According to HSE06 (partly with r2SCAN force constants) + T-matrix, Zn at the C position in 4H-silicon carbide [P6_3mc] (4H, C(h) site, q = -1, S = 1/2) (remark: not checked against measurements; the defect's scattering is probably a little low; a weak resonance can come from the cell's size; leaves out scattering by the defect's spin or reorientation; rough, as its electronic state depends on the k-points) has a resonance frequency for phonon scattering of 2.7 THz.